Within LAK on r2SCAN geometries, a Zn atom (bonded to 4 O; 2.64 Å from the defect) at an O vacancy with one H 2.2 Å away (charge -1; as H on metal; the missing O was bonded to 2 Ga and 2 Zn; the metals nearest to the vacant site are Ga at 1.4 Å, Ga at 1.6 Å, Zn at 2.1 Å, Zn at 2.6 Å and Zn at 2.7 Å) in amorphous Ga-Zn oxide (Ga:Zn = 1:1) (remark: such values missed their lab check; a learned potential made the glass; metals trap two of the electrons) is found to have a quadrupole coupling C_Q of ⁶⁷Zn of 37.0 MHz.
Within LAK on r2SCAN geometries, a Zn atom (bonded to 4 O; 3.85 Å from the defect) (the lower in coupling of 2 such) at an O vacancy (charge 0; the missing O was bonded to 4 Zn; nearest metals Zn at 1.3 Å, Zn at 1.7 Å, Zn at 1.8 Å, Zn at 2.9 Å and Zn at 3.5 Å) in amorphous Ga-Zn oxide (Ga:Zn = 1:5) (remark: such values missed their lab check; a learned potential made the glass) is found to have a quadrupole coupling C_Q of ⁶⁷Zn of 19.5 MHz.
A Zn atom (bonded to 4 O; 2.64 Å from the defect) at an O vacancy holding one H (charge -1; as H on metal; the missing O was bonded to 4 Zn; nearest metals Zn at 1.7 Å, Zn at 1.8 Å, Zn at 1.9 Å, Zn at 2.1 Å and Zn at 3.2 Å) in amorphous indium zinc oxide with an atomic In:Zn ratio of 1:5 was studied in LAK on r2SCAN geometries (remark: such values missed their lab check; a learned potential made the glass; it may ionize in a larger cell; metals trap two of the electrons, and in HSE06 such forms are almost never as stable as charge +1), where its quadrupole coupling C_Q of ⁶⁷Zn equals 17.3 MHz.